First-principles data

Formula; Symmetry; Case; Theory; Result
aluminum tantalate; Pc, No. 7; -; DFT (LDA); lowest optical phonon at the zone centre (negative if imaginary) 142.8 cm⁻¹
Mg₅S₄Se; R3m, No. 160; -; vdW-DF-cx; hole mass (harmonic mean over directions) 0.750 m_e
tungsten(VI) oxide; P4/nmm, No. 129; -; DFT-PBEsol; lowest optical phonon at the zone centre (negative if imaginary) -157.0 cm⁻¹
BaSc2Zr; P-6m2; -; DFT-PBE; density of states within about 0.2 eV of the Fermi level 1.453 states/eV per atom
Cu₂ScGaO₄; Imm2, No. 44; -; SevenNet-0 (machine-learned potential); volume 12.3 Å³/atom
TiSiC₂; P6₃mc, No. 186; -; SCAN; theoretical smallest direct gap 1.444 eV
WTa3O8; Cmmm; +2% biaxial strain in the (001) plane; DFT-PBE; "longest distance from Ta to its first shell of neighbours 2.107 Å; strain normal to the (001) plane -1.506 %"
Si₃GeN₄SeO; P1, No. 1; P1-type order, 38% pairs of dissimilar atoms; DFT-HSE06; theoretical band gap 4.68 eV
InGaAlSb₃; P3m1, No. 156; -; DFT-PBEsol; energy of formation -0.08 eV/atom
Bi₃Sb₂Te₅; R3̄m, No. 166; [0001] axis strained uniaxially by +1%; DFT-PBEsol; "lattice constant a 4.720 Å; lattice constant c 48.48 Å; density 8.034 g/cm³; mean distance to the nearest neighbour 3.157 Å; shortest distance from Te to its first shell of neighbours 3.120 Å; longest distance from Te to its first shell of neighbours 3.211 Å"
LuAP; Cm, No. 8; -; DFT-r2SCAN; volume 11.9 Å³/atom
WCO4; F-43m; at 1.5 GPa; DFT-PBEsol; volume 17.5 Å³/atom